First-principles data

Formula	Space group	System	Method	Result
LaYO₃	P3m1, No. 156	+3% biaxial strain in the (0001) plane	vdW-DF-cx	mean atomic volume 15 Å^3/atom
Al₃PAsSb	Cm, No. 8	-	PBE+D4	polycrystalline transverse sound velocity 3.299 km/s; θ_D from elastic constants 379.7 K
ZrSe₂	-	two-dimensional (2D) nanosheet, on the lattice of SnSe2	HSE06	calculated E_gap 1.4 eV
KNaO8I2	R-3m	-	SevenNet-l3i5+D3(BJ) (machine-learned potential)	mean atomic volume 17 Å^3/atom